{"formula": "monoclinic Sr2LuPaO6", "sg": "#14", "case": "(0 1 0) facet", "xc": "DFT (r2SCAN)", "surface energy [J/m2]": 1.24}
{"formula": "monoclinic Ba2CaRh", "sg": "#12", "case": "spin-orbit: if heavy", "xc": "DFT (r2SCAN)", "logarithmic mean energy of the phonons that couple in r2SCAN, with any correction for spin-orbit coupling [meV]": 6.5, "product of λ and the phonons' mean square energy [meV²]": 18.2}
{"formula": "monoclinic CuAsO4", "sg": "#15", "xc": "r²SCAN+U", "lattice thermal conductivity along a at 300 K by the Boltzmann equation in r2SCAN+U [W/(m K)]": 17.90, "lattice thermal conductivity along b at 300 K by the Boltzmann equation in r2SCAN+U [W/(m K)]": 6.90, "lattice thermal conductivity along c at 300 K by the Boltzmann equation in r2SCAN+U [W/(m K)]": 11.78, "lattice thermal conductivity in its best direction at 300 K by the Boltzmann equation in r2SCAN+U [W/(m K)]": 18.09, "free path beyond which half of the heat is carried at 300 K by the Boltzmann equation in r2SCAN+U [nm]": 50.3, "mean lattice thermal conductivity with one isotope of each element at 300 K by the Boltzmann equation in r2SCAN+U [W/(m K)]": 12.12}
{"formula": "Bi2ZnB2O7", "sg": "Pba2", "xc": "DFT (r2SCAN)", "formation energy [eV/atom]": -1.94}